Simulation summary

aqueous-phase Si–N bond breaking by HF in silicon nitride modeled by the Si(NH2)2F-NHSiH3 cluster (associative attack at 1 molar etchant, with 3 more water molecules included explicitly) was studied in ωB97M-V/SMD//B3LYP-D4 (remark: this method missed its lab check), where its Gibbs free energy change for forming the third intermediate (adduct) from the isolated reactants at 25 °C equals -85.3 kJ/mol, its Gibbs free energy of the fourth intermediate (adduct) relative to the separated reactants at 25 °C equals -36.3 kJ/mol, its TS5 Gibbs free energy w.r.t. reactants at infinite separation (H transfer, 25 °C) equals -32.0 kJ/mol, its ΔG for forming the fifth intermediate, an adduct, from the separate reactants at 25 °C equals -50.0 kJ/mol, its Gibbs energy of the sixth activated complex (Si-N cleavage) minus the summed Gibbs energies of the isolated reactants at 25 °C equals -33.5 kJ/mol and its ΔGPC relative to isolated reactants (T = 25 °C) equals -110.7 kJ/mol.

Within r2SCAN-D4/SMD//B3LYP-D4, the aqueous hydrolysis of the Si-N bond of SiF3-NHSiH3 (Si3N4 cluster model) assisted by F⁻ (associative attack at 1 molar etchant, with 3 more water molecules included explicitly) (remark: this method missed its lab check) is found to have a Gibbs free energy change for forming the third intermediate (adduct) from the isolated reactants at 25 °C of -57.3 kJ/mol, a relative Gibbs energy of TS4 (Si-F bond breaking, 25 °C, separated reactants set to zero) of 8.6 kJ/mol, a Gibbs free energy of the fourth intermediate (adduct) relative to the separated reactants at 25 °C of -25.6 kJ/mol, a Gibbs energy of the fifth transition state relative to the separated reactants (Si-O forms, 25 °C) of -2.8 kJ/mol, a ΔG for forming the fifth intermediate, an adduct, from the separate reactants at 25 °C of -27.5 kJ/mol and a Gibbs energy of the sixth transition state relative to the separated reactants (Si-N breaks and H transfer, 25 °C) of -19.1 kJ/mol.